Computed values

A Zn atom (neighbours O at 1.86, 1.93, 2.05 and 2.08 Å; nearest metal In at 2.84 Å; 2.71 Å from the defect) at an O vacancy (charge +2; the missing O was bonded to 2 Ga and 2 Zn; nearest metals Ga at 1.7 Å, Zn at 2.1 Å, Ga at 2.5 Å, Zn at 2.7 Å and Ga at 3.1 Å) in amorphous InGaZnO4 of low density (4.75 g/cm³) was studied in LAK on r²SCAN geometries (remark: such values missed their lab check; a learned potential made the glass; includes a lasting rearrangement of the glass), where its quadrupole coupling C_Q of ⁶⁷Zn equals -26.6 MHz and its field-gradient asymmetry η equals 0.68.